Simulation summary

monoclinic HgZn2Te3 (Cc) by r2SCAN+rVV10 and r2SCAN (remark: signs depend on the cell's orientation) -> piezoelectric modulus d31 -0.5 pC/N, piezoelectric modulus d32 0.4 pC/N, piezoelectric modulus d33 0.5 pC/N, piezoelectric modulus d35 0.2 pC/N
monoclinic LiSO3F (C2/m), holes in the valence band by HSE06+SOC (remark: The holes are so heavy that they may hop rather than move in bands, which the calculation assumes) -> Seebeck coefficient S at T = 900 K and doping concentration 1e+18 cm⁻³ 840 uV/K, Seebeck coefficient S at T = 900 K and doping concentration 1e+19 cm⁻³ 642 uV/K, Seebeck coefficient S at T = 900 K and doping concentration 1e+20 cm⁻³ 444 uV/K, Seebeck coefficient S at T = 900 K and doping concentration 1e+21 cm⁻³ 245 uV/K
monoclinic SrCa5S6 (C2/m), holes in the valence band by r2SCAN+SOC -> peak relaxation-time-normalized power factor at 300 K 9.4 ×10¹⁰ W/(m K² s), peak relaxation-time-normalized power factor at 600 K 30 ×10¹⁰ W/(m K² s), peak relaxation-time-normalized power factor at 900 K 52 ×10¹⁰ W/(m K² s)
cubic Ca3Pb (Pm-3m) by r2SCAN+SOC (remark: The undoped crystal's own electrons and holes change the coefficient by 10 μV/K or more up to 10²⁰ per cm³ at 300 K, up to 10²¹ at 600 K and up to 10²¹ at 900 K, and the second set's often at heavier doping and lower temperature too. Those values, of which some even have their sign reversed, hang on the overlap, and on giving electrons and holes the same relaxation time. r2SCAN can close a real gap. HSE06 gives these bands no gap) -> ni(300 K) 1.4e+20 cm^-3, ni(600 K) 1.9e+20 cm^-3, ni(900 K) 2.9e+20 cm^-3
Sr2ZnBiP (P21/m), holes by r2SCAN+SOC (remark: The undoped crystal's own electrons and holes change the coefficient by 10 μV/K or more up to 10¹⁸ per cm³ at 600 K and up to 10¹⁹ at 900 K, and the second set's often at heavier doping and lower temperature too. Those values hang on the gap, and on giving electrons and holes the same relaxation time. r2SCAN usually makes a gap too narrow. HSE06 gives these bands a gap of 0.68 eV) -> Seebeck coefficient S at T = 300 K and doping concentration 1e+18 cm⁻³ 314 uV/K, Seebeck coefficient S at T = 300 K and doping concentration 1e+19 cm⁻³ 142 uV/K, Seebeck coefficient S at T = 300 K and doping concentration 1e+20 cm⁻³ 46 uV/K
perovskite DyGaO3 by r2SCAN -> √⟨u²⟩ per Cartesian component for Dy at 298 K 0.064 Å, √⟨u²⟩ per Cartesian component for Ga at 298 K 0.059 Å, √⟨u²⟩ per Cartesian component for O at 298 K 0.072 Å
BaLa2ZnO5 (I4/mcm), electrons by r2SCAN+SOC -> Seebeck coefficient S at T = 300 K and doping concentration 1e+18 cm⁻³ -500 uV/K, Seebeck coefficient S at T = 300 K and doping concentration 1e+19 cm⁻³ -304 uV/K, Seebeck coefficient S at T = 300 K and doping concentration 1e+20 cm⁻³ -128 uV/K, Seebeck coefficient S at T = 300 K and doping concentration 1e+21 cm⁻³ -30 uV/K
cubic La3Au3Bi4 (I-43d) by r2SCAN+rVV10 -> frequency of the highest phonon mode 136 cm^-1, frequency of the uppermost LO branch as q → 0 134 cm^-1, arithmetic mean of the phonon frequencies 87 cm^-1, Debye temperature θD from the average phonon frequency 167 K, widest phononic band gap 0 cm^-1, zero-point energy (ZPE) 16.2 meV atom⁻¹
triclinic MgTiO3 (P-1), T/K = 300 by r2SCAN -> a-axis lattice thermal conductivity 18 W m-1 K-1, κL along b 16 W m-1 K-1, phonon thermal conductivity parallel to c 10 W m-1 K-1 [experimental value: MgTiO3 (R-3): thermal conductivity = 6.7 W/(m K) (ceramic, 298 K, 1.7% porosity)]
triclinic CuC6H8O4·2H2O (P-1) by r2SCAN+rVV10 and HSE06 -> static dielectric constant κ 4
monoclinic BaAsSe3 (P2_1/c) by r2SCAN and r2SCAN+rVV10 -> highest polar longitudinal optical phonon frequency 324 cm^-1
tetragonal CdAs2 (I4_122) by HSE06+SOC -> ni(600 K) 3.5e+15 cm^-3, ni(900 K) 1.5e+17 cm^-3